Simulation summary

According to TASK, Hf_In point defect close to the interface of amorphous HfO₂ on amorphous In₂O₃ (3.0 Å into the amorphous In2O3 from interface 1) (remark: one site in one model; the glass itself may hold the carrier; includes a wider rearrangement of the stack; the same calculation in HSE06 missed its lab check) has a (+3/+1) charge transition level above the a-In₂O₃ VBM of 0.18 eV.